When an ordered monolayer of the alcohol C18H38O (R-OH → RO* + ½ H2, R = octadecyl) on bare Al(111) surface (3.63 × 10¹⁴ molecules/cm², 1 per cell) is calculated with r²SCAN+rVV10 on rev-vdW-DF2 geometries (remark: not checked against measurements), the work function of the uncoated surface is 4.17 eV.